We ran r2SCAN meta-GGA on Cs2MoO2F4 (space group Cmc21) and found that its splitting of the top two valence bands is 0.00 eV. We ran r2SCAN+rVV10 on Rb2CaThTe4 (space group P2/m) and found that its splitting of the top two valence bands is 0.01 eV. We ran r2SCAN meta-GGA on lanthanum oxyselenide (space group I4/mmm, No. 139) and found that its splitting of the top two valence bands is 0.00 eV. We ran r2SCAN meta-GGA on CaAg2O4 (space group I41/a) and found that its splitting of the top two valence bands is 0.00 eV. When Na2ScInSi4O12 (space group C2, No. 5) is calculated with r2SCAN meta-GGA, the splitting of the top two valence bands is 0.04 eV. When Ag2HgICl3 (space group Cm, No. 8) is calculated with r2SCAN+rVV10, the splitting of the top two valence bands is 0.12 eV. We ran r2SCAN+rVV10 on the potassium barium vanadium sulfide KBaVS4 (space group P2_1/m, No. 11) and found that its splitting of the top two valence bands is 0.05 eV. When TlSn2(PO4)3 (space group R-3c, No. 167) is calculated with r2SCAN meta-GGA, the splitting of the top two valence bands is 0.00 eV. We ran r2SCAN meta-GGA on calcium borohydride borate (space group Cmc2_1, No. 36) and found that its splitting of the top two valence bands is 0.00 eV. We ran r2SCAN meta-GGA on Li4PdP2S8 (space group P-1) and found that its splitting of the top two valence bands is 0.12 eV. When C15H15NO4S (space group P-1) is calculated with r2SCAN+rVV10, the splitting of the top two valence bands is 0.12 eV. We ran r2SCAN meta-GGA on Ba3MgSb2O9 (space group P6_3/mmc, No. 194) and found that its splitting of the top two valence bands is 0.00 eV. We ran r2SCAN+rVV10 on K2SiSeS2 (space group C2/m, No. 12) and found that its splitting of the top two valence bands is 0.07 eV. When the potassium gallium phosphide K6GaP5 (space group Pmmn, No. 59) is calculated with r2SCAN+rVV10, the splitting of the top two valence bands is 0.00 eV. When rubidium hexafluoroarsenate (space group R-3, No. 148) is calculated with r2SCAN meta-GGA, the splitting of the top two valence bands is 0.00 eV. When Rb6Sn5I6F10 (space group C2/m) is calculated with r2SCAN+rVV10, the splitting of the top two valence bands is 0.48 eV. When the potassium scandium uranium oxide K3ScU2O9 (space group P-3m1, No. 164) is calculated with r2SCAN meta-GGA, the splitting of the top two valence bands is 0.14 eV. We ran r2SCAN meta-GGA on magnesium metastannate (space group I4/mcm, No. 140) and found that its splitting of the top two valence bands is 0.00 eV. We ran r2SCAN meta-GGA on RhAsP (space group P2_1/c, No. 14) and found that its splitting of the top two valence bands is 0.62 eV. When K2SeF6 (space group P-3m1, No. 164) is calculated with r2SCAN meta-GGA, the splitting of the top two valence bands is 2.23 eV. When C8H10I2 (space group C2/c, No. 15) is calculated with r2SCAN+rVV10, the splitting of the top two valence bands is 0.01 eV. We ran r2SCAN meta-GGA on the calcium niobium nitride Ca2NbN3 (space group C2/c, No. 15) and found that its splitting of the top two valence bands is 0.36 eV. We ran r2SCAN+rVV10 on Nb3SCl7 (space group P3m1) and found that its splitting of the top two valence bands is 0.00 eV. When C8H13I2NO (space group P2_1, No. 4) is calculated with r2SCAN+rVV10, the splitting of the top two valence bands is 0.00 eV. We ran r2SCAN+rVV10 on In3OCl7 (space group P3m1) and found that its splitting of the top two valence bands is 0.00 eV. When Na6OSI2 (space group Fm-3m, No. 225) is calculated with r2SCAN meta-GGA, the splitting of the top two valence bands is 0.00 eV. We ran r2SCAN meta-GGA on BiAuOS (space group P21) and found that its splitting of the top two valence bands is 0.55 eV. We ran r2SCAN+rVV10 on the sodium indium bromide NaInBr2 (space group Fd-3m, No. 227) and found that its splitting of the top two valence bands is 0.00 eV. When Rb2AgH3 (space group Fmmm) is calculated with r2SCAN+rVV10, the splitting of the top two valence bands is 0.16 eV. We ran r2SCAN meta-GGA on sodium hexachlororhodate(III) (space group P-31c, No. 163) and found that its splitting of the top two valence bands is 0.00 eV. We ran r2SCAN+rVV10 on C7H12O2 (space group P21) and found that its splitting of the top two valence bands is 0.02 eV. We ran r2SCAN meta-GGA on the calcium lutetium gallium oxide CaLuGaO4 (space group Pnma, No. 62) and found that its splitting of the top two valence bands is 0.01 eV.